Computed values

Task: estimate the PET-OMat-S (machine-learned potential) result for a free-standing 2D crystal of In$_2$Te$_3$.
Answer: softest optical mode frequency at q = 0 (negative if unstable) -56.74 cm⁻¹

Task: estimate the DFT-PBE result for tetragonal PbTiO$_3$ (uniaxial [100] strain of +3%, laterally clamped).
Answer: softest optical mode frequency at q = 0 (negative if unstable) 90.05 cm⁻¹

Task: estimate the optB88-vdW result for NbP (P$\bar{6}$m2).
Answer: softest optical mode frequency at q = 0 (negative if unstable) 316.9 cm⁻¹

Q: What does DFT-PBEsol give for GeSiO$_4$ (P2$_1$) (ε$_{biax}$ = -1.5% in the (001) plane, all other strains zero)?
A: The softest optical mode frequency at q = 0 (negative if unstable) is 67.61 cm⁻¹.

Q: What does DFT-PBE give for Al2PAs (P3m1)?
A: The softest optical mode frequency at q = 0 (negative if unstable) is 87.58 cm⁻¹ and the direction-averaged optical dielectric constant is 8.813.

Q: What does PBE+D3(BJ) give for CuPt-ordered InGaSb$_2$ (ε$_{biax}$ = -2.4% in the (0001) plane, all other strains zero)?
A: The softest optical mode frequency at q = 0 (negative if unstable) is 48.92 cm⁻¹.

Task: estimate the DFT (LDA) result for PbSnBr$_4$ (R$\bar{3}$m).
Answer: softest optical mode frequency at q = 0 (negative if unstable) 25.57 cm⁻¹

Q: What does DFT-PBEsol give for Ca2SSe (P-6m2)?
A: The softest optical mode frequency at q = 0 (negative if unstable) is 99.91 cm⁻¹.

Task: estimate the PET-MAD-S 1.6 (machine-learned potential) result for CdHgSeTe (R3m) (biaxially strained by +1% in the (0001) plane).
Answer: softest optical mode frequency at q = 0 (negative if unstable) 25.57 cm⁻¹

Task: estimate the MACE-MPA-0 (machine-learned potential) result for YScIn$_2$N$_4$ (P2/m).
Answer: softest optical mode frequency at q = 0 (negative if unstable) 85.34 cm⁻¹

Task: estimate the DFT-PBE result for nickeline (NiAs) (biaxially strained by +2% in the (10$\bar{1}$0) plane).
Answer: softest optical mode frequency at q = 0 (negative if unstable) 116.8 cm⁻¹

Q: What does MACE-MPA-0 (machine-learned potential) give for Cr$_3$Mn$_3$Bi$_2$ (P$\bar{6}$m2)?
A: The softest optical mode frequency at q = 0 (negative if unstable) is 61.69 cm⁻¹.